DFT results

HSE06, as a correction to r²SCAN+rVV10 predicts that Mg1 O4 Ru1 (010) (P2/c, #13) has an ionisation energy by HSE06 of 7.14 eV and an electron affinity by HSE06 at the most stable face of 5.74 eV.